compound  space group  theory  ferromagnetic stabilization energy relative to the lowest competing magnetic order [meV per magnetic atom]
Ca$_{5}$Mn$_{3}$Tc$_{8}$O$_{24}$  R3  DFT (r2SCAN)  -206